DFT results

compound	space group	method	ρ_calc [g cm⁻³]	ΔE vs. competing phases [meV atom⁻¹]	cohesion energy [eV per atom]
tetragonal LaVO4	I41/a	r2SCAN	5.22	18	6.60